Simulation summary

Crystal	Symmetry	Case	Method	Remark	Result
In5Ga3Se5S3	P3m1	P substituting for S (site 1 of 3), 1 in 9	HISS	-	calculated largest spacing between adjacent energy levels near the Fermi level 0.920 eV; calculated HOMO-LUMO gap 0.418 eV; largest atomic spin magnetic moment 0.353 μB
Cs3IrF6	C2/m, #12	-	GGA-PBEsol	without LO-TO splitting	top zone-centre optical mode 532 cm-1
PdZn3	I4/mmm, #139	neutral palladium vacancy, 36 atoms/cell	r2SCAN meta-GGA	-	density of states N(E) averaged over approximately EF ± 0.4 eV 0.234 states/eV per atom
(110)-oriented Sr2Cu surface	I4/mmm, #139	film thickness 8.0 Å	HSE06 hybrid DFT	-	electron work function 2.52 eV
In3Ga3As4Sb2	Pmm2, #25	neutral antimony antisite on the gallium site (site 1 of 3), 24 atoms/cell	GGA-PBEsol	-	calculated HOMO-LUMO gap 0.000 eV
Rh5Pt2	I4/mmm	(001) surface, 13.4 Å film	SOGGA	-	calculated E_gap 0.00 eV
HfTiAuN	Cmcm	(001) surface, 4.3 Å film	GGA-PBEsol	-	density of states N(E) averaged over approximately EF ± 0.2 eV 0.835 states/eV per atom
Ag2Cu2TeO6	-	(010) surface slab, slab thickness of about 9 Å, indexed in the ordered cell, Cu atoms nearest the surface replaced with Cr	BEEF-vdW	-	electron work function 4.49 eV